Calculated properties

hexagonal Co(0001)/hexagonal BN(0001) Schottky contact, lattice match 2 by r2SCAN+rVV10 with HSE06 band edges (remark: this method failed a lab check: a barrier's change between two metals on one substrate) → electron barrier height 2.46 eV, hole barrier height 3.06 eV